Formula, Symmetry, Method, Remark, Energy of mixing from AlAs and AlSb in the Fm-3m structure [meV/atom]
Al4SbAs3, No. 221, PBEsol, doubtful: the cell and its end members may not have kept one structure, 53.26